r2SCAN+rVV10 gives glassy Ge26Sb30Se44 (remark: a learned potential made the glass; this method failed its lab check; its conductivities tend to be low) a Allen-Feldman thermal conductivity (100 K) of 0.151 W/(m K), a Allen-Feldman thermal conductivity (150 K) of 0.159 W/(m K), a Allen-Feldman thermal conductivity (200 K) of 0.162 W/(m K), a Allen-Feldman thermal conductivity (250 K) of 0.164 W/(m K), a Allen-Feldman thermal conductivity (400 K) of 0.166 W/(m K) and a Allen-Feldman thermal conductivity (500 K) of 0.166 W/(m K).